Computed values

Pb$_{2}$SeS$_{3}$ in Fmm2 / PET-MAD-S 1.6 (machine-learned potential) / Debye temperature from elastic constants 216.4 K
AuZn₂AlTe₄ in No. 121 / HSE06 / Debye temperature from elastic constants 209.8 K
RhSrO$_{6}$I in P312 / BLYP / Debye temperature from elastic constants 376.3 K
HgLiAgSiTe$_{4}$ in I$\bar{4}$ / PBEsol / Debye temperature from elastic constants 157.7 K
AlGa$_{3}$PSb$_{3}$ in Amm2 / PET-OMat-S (machine-learned potential) / Debye temperature from elastic constants 272.6 K
ScLuN$_{2}$ in C2/m / PBEsol / Debye temperature from elastic constants 614.3 K
In$_{2}$LiNaO$_{4}$ in I$\bar{4}$ / MACE-MPA-0 (machine-learned potential) / Debye temperature from elastic constants 304.0 K
AlTi$_{2}$HfC$_{4}$ in Pmmm / PBEsol / Debye temperature from elastic constants 662.2 K
HfScP$_{2}$ in P4/mmm / PBEsol / Debye temperature from elastic constants 439.3 K
Mg2CoZn2Ag in C2/m / PBEsol / Debye temperature from elastic constants 371.6 K
Ag$_{2}$PtPd$_{3}$S$_{6}$ in P$\bar{3}$m1 / PBEsol / Debye temperature from elastic constants 221.5 K
TlRbSe in R3m / HSE12s+SOC / Debye temperature from elastic constants 112.0 K